Q: What does hybrid DFT (HSE06) give for the (11-20) surface of ScZrN2 (R-3m) (4.8 Å film)?
A: The mean density of states in a window of roughly ±0.2 eV centred on EF is 0.375 states/eV per atom.

Q: What does r²SCAN+D3(BJ)-ATM give for Hf2PdCu2(100) (P4/mbm, tetragonal) (10.2 Å thick film)?
A: The mean density of states in a window of roughly ±0.2 eV centred on EF is 0.725 states/eV per atom.

Task: estimate the DFT-PBEsol result for IrCo2Ni2Al5(110) (P4mm, tetragonal) (6.1 Å thick film).
Answer: mean density of states in a window of roughly ±0.2 eV centred on EF 0.561 states/eV per atom, electron spin polarization in an energy window around EF -3.86 % and largest local spin magnetic moment μ_spin 0.186 Bohr magnetons

Q: What does hybrid DFT (HSE06) give for YTaAl(100) (P4/nmm, tetragonal) (10.1 Å thick film)?
A: The mean density of states in a window of roughly ±0.2 eV centred on EF is 0.757 states/eV per atom.